Calculated properties

Crystal, Symmetry, System, Theory, Remark, Result
orthorhombic RuMo5Nb6, Immm, "(001) surface plane, 20.3-Å-thick slab", WC, -, density of states within about 0.2 eV of the Fermi level 0.721 states/eV per atom
tetragonal Y5SbBi4, I4/m, -, r2SCAN, -, density of states within about 0.2 eV of the Fermi level 0.115 states/eV per atom
monoclinic CoRh2Se6, C2/m, -, r2SCAN, -, density of states within about 0.2 eV of the Fermi level 0.292 states/eV per atom
monoclinic Ni3Sb2As2, P21/c, "(010) surface plane, 15.9-Å-thick slab", r2SCAN+rVV10, -, density of states within about 0.2 eV of the Fermi level 0.523 states/eV per atom
cubic VTa3, Fm-3m, -, MVS, -, density of states within about 0.2 eV of the Fermi level 1.387 states/eV per atom; mean Fermi velocity 4.693 10⁵ m/s
tetragonal In2FeS4, I-42m, "(101) surface plane, 4.9-Å-thick slab", LDA, -, density of states within about 0.2 eV of the Fermi level 0.676 states/eV per atom; spin polarisation near the Fermi level -100 %; largest spin moment on one atom 3.000 μB
tetragonal Zn2PdZr3, P4/mmm, "(101) surface plane, 12.5-Å-thick slab", HISS, -, density of states within about 0.2 eV of the Fermi level 0.487 states/eV per atom
monoclinic Co3PdSiGe3, Cm, -, PBEsol, -, density of states within about 0.2 eV of the Fermi level 0.559 states/eV per atom; shear modulus (Hill average) 54.61 GPa; Young's modulus (Hill average) 147.9 GPa; Poisson's ratio (Hill average) 0.354; longitudinal speed of sound in a polycrystal 5.411 km/s; transverse speed of sound in a polycrystal 2.570 km/s
monoclinic InAu8, C2/m, -, HSE06, doubtful, density of states within about 0.2 eV of the Fermi level 0.246 states/eV per atom
hexagonal Sn2In3RhSc3, P-62m, "(10-10) surface plane, 6.3-Å-thick slab", HISS, -, density of states within about 0.2 eV of the Fermi level 0.566 states/eV per atom
Mg3Ni2In2, R-3m, "(11-20) surface, 11.2 Å film", BEEF-vdW, -, density of states within about 0.2 eV of the Fermi level 0.452 states/eV per atom
Pd3Ni, I4/mmm, "(100) surface, 3.8 Å film", PBEsol+SOC, -, "density of states within about 0.2 eV of the Fermi level 1.744 states/eV per atom; largest spin moment on one atom 0.974 μB; largest orbital moment on one atom, in size 0.076 μB"
AlB2-type ScB2, -, "(10-11) surface plane, 8.5-Å-thick slab", HSE06, -, density of states within about 0.2 eV of the Fermi level 0.206 states/eV per atom
tetragonal Ga2Ru2Sc, P4/mbm, "(100) surface plane, 7.0-Å-thick slab", r2SCAN+SOC, -, density of states within about 0.2 eV of the Fermi level 0.578 states/eV per atom
cubic Zn2AgSc, F-43m, "(110) surface plane, 11.3-Å-thick slab", LDA, doubtful, density of states within about 0.2 eV of the Fermi level 0.574 states/eV per atom
tetragonal ZnSr2Ba2, I4/mmm, "(001) surface plane, 13.4-Å-thick slab", PBEsol, -, density of states within about 0.2 eV of the Fermi level 1.159 states/eV per atom